Calculated properties

Task: estimate the PET-MAD-S 1.6+D3(BJ) (machine-learned potential) result for Hf1 S2 Se2 Zr1 in #156 (superlattice with 1/1 periodicity).
Answer: volume 23.9 Å³/atom